First-principles data

Crystal & Space group & Theory & Result \\
\hline
Cs$_{3}$S$_{3}$Sb & P2$_{1}$3 & r2SCAN+rVV10 and r2SCAN & C11 23.9 GPa; C12 10.6 GPa; C44 6.0 GPa \\
Cd$_{2}$P$_{3}$SbSn$_{2}$ & C2 & r2SCAN+rVV10 and r2SCAN & C46 0.1 GPa \\
Cd$_{2}$HgSeTe$_{2}$ & Cmc2$_{1}$ & r2SCAN+rVV10 and r2SCAN & C44 11.0 GPa; C55 11.0 GPa; C66 11.8 GPa \\
LaN$_{4}$Sr$_{2}$Ta & Pmn2$_{1}$ & r2SCAN & C11 125 GPa; C12 88.0 GPa; C13 67.0 GPa; C22 139 GPa; C23 78.1 GPa; C33 84.7 GPa \\
HfP$_{2}$S$_{6}$ & R3 & r2SCAN+rVV10 and r2SCAN & C11 70.3 GPa; C12 20.4 GPa; C13 1.9 GPa; C33 28.9 GPa; C44 7.6 GPa; C14 -0.5 GPa \\
Na3BeAlSi2O8 & P21212 & r2SCAN & C44 51.2 GPa; C55 70.2 GPa; C66 71.6 GPa \\
O$_{24}$P$_{6}$Sn$_{3}$W & R3 & r2SCAN & C11 121 GPa; C12 16.4 GPa; C13 41.7 GPa; C33 78.9 GPa; C44 43.0 GPa; C14 -7.3 GPa \\
HP-Bi2O3 & P31c & r2SCAN & C11 89.2 GPa; C12 28.3 GPa; C13 8.6 GPa; C33 103 GPa; C44 28.8 GPa; C15 2.3 GPa \\
liberite (lithium beryllium silicate) & - & r2SCAN & C11 231 GPa; C12 45.2 GPa; C13 60.8 GPa; C22 228 GPa; C23 87.0 GPa; C33 198 GPa \\
Tl$_{3}$VS$_{4}$ (thallium vanadium sulfide) & I$\bar{4}$3m & r2SCAN+rVV10 and r2SCAN & C11 60.6 GPa; C12 14.7 GPa; C44 3.9 GPa \\
La2Al2GeS8 & Cmc21 & r2SCAN & C44 18.6 GPa; C55 23.4 GPa; C66 34.5 GPa \\
ZnBe2Te3 & Cc & r2SCAN & C44 31.8 GPa; C55 31.4 GPa; C66 38.3 GPa; C15 9.5 GPa; C25 -9.2 GPa; C35 0.5 GPa \\